Computed values

Ru₂IrSi₃(101) surface (P4/mmm, tetragonal), 5.6 Å thick film
functional: PET-OMat-S (machine-learned potential)
surface formation energy: 1.8 J/m^2

stishovite (silicon(IV) oxide) (P4₂/mnm, tetragonal), (101) face, 9.0 Å thick film
functional: r2SCAN meta-GGA
EA: 2.3 eV
expt.: SiO2 (phase not stated): electron affinity = 0.9 eV

CdSiSb2 (I-42d), V substituting for Si, 1 in 8
functional: DFT-LDA
remark: doubtful: it includes the strain energy of another functional's geometry
substitutional energy: 1.2 eV

La3Cu2Al3 (P21/m), Zn substituting for Cu, 1 in 8
functional: sX-LDA
average DOS within approximately ±0.4 eV of the Fermi level: 0.692 states/eV per atom